Simulation summary

Lu3AgO6 (#10); r2SCAN; average distance from the Lu site to its first coordination shell: 2.288 Å